* Cs2Li2Zn3Se5 [Cm]: r2SCAN meta-GGA density 4.60 g/cm³, cohesive energy 2.93 eV/atom
* LiCuGe [P63/mmc]: r2SCAN meta-GGA density 5.70 g/cm³, energy above competing phases 42 meV/atom, cohesive energy 3.32 eV/atom, states at Fermi level 0.26 per eV per atom
* LiMn3Te4 [R-3m]: r2SCAN meta-GGA density 5.80 g/cm³, cohesive energy 3.17 eV/atom, states at Fermi level 0.382 per eV per atom
* GdMg2Cu3 [P4/nmm]: r2SCAN meta-GGA density 6.30 g/cm³, energy above competing phases 70 meV/atom, cohesive energy 3.29 eV/atom, states at Fermi level 0.46 per eV per atom
* BiSe2 [C2/m]: r²SCAN+rVV10 density 7.30 g/cm³, energy above competing phases 15 meV/atom, cohesive energy 3.00 eV/atom
* (P4S3)(NH3) [P21/m]: r²SCAN+D4 density 1.91 g/cm³, energy above competing phases 29 meV/atom
* LaI2 [P-3m1]: vdW-DF-cx density 5.68 g/cm³, energy above competing phases 79 meV/atom, states at Fermi level 0.77 per eV per atom
* Sr4Hf3O10 [I4/mmm]: r2SCAN meta-GGA density 7.05 g/cm³, energy above competing phases 30 meV/atom, cohesive energy 6.76 eV/atom
* GdAl4C4 [P-3m1]: r2SCAN meta-GGA density 4.61 g/cm³, energy above competing phases 113 meV/atom, cohesive energy 5.65 eV/atom, states at Fermi level 0.37 per eV per atom
* NaLaTa2O7 [I-4m2]: r2SCAN meta-GGA density 6.54 g/cm³, energy above competing phases 58 meV/atom, cohesive energy 6.89 eV/atom
* tetragonal bismuth cobaltite: r2SCAN meta-GGA density 8.00 g/cm³, energy above competing phases 45 meV/atom, cohesive energy 4.37 eV/atom
* Ti6PtAuN2 [Fm-3m]: r2SCAN meta-GGA density 8.55 g/cm³, energy above competing phases 2 meV/atom, cohesive energy 5.92 eV/atom
* Hf3Ta2N4 [P63/mmc]: r2SCAN meta-GGA density 14.42 g/cm³, energy above competing phases 59 meV/atom, cohesive energy 7.58 eV/atom, states at Fermi level 0.21 per eV per atom
* niobium tetrabromide [C2/m]: r²SCAN+rVV10 density 4.77 g/cm³, energy above competing phases -13 meV/atom, cohesive energy 3.60 eV/atom; vs experiment: NbBr4 (phase not stated): density = 4.72 g/cm³
* Zn2Pt3O8 [R-3m]: DFT (PBE) density 8.93 g/cm³, energy above competing phases 71 meV/atom, cohesive energy 4.07 eV/atom
* La3TiSb5 [P63/mcm]: DFT (PBE) density 7.07 g/cm³, energy above competing phases -28 meV/atom, cohesive energy 4.50 eV/atom, states at Fermi level 0.31 per eV per atom